Computed values

Within r²SCAN+U+rVV10, NiC4O4·4H2O (C2/c) is found to have a Curie Weiss temperature of -1.3 K.

KGdThTe6 (Amm2) was studied in r²SCAN+rVV10, where its Curie Weiss temperature equals -4.1 K.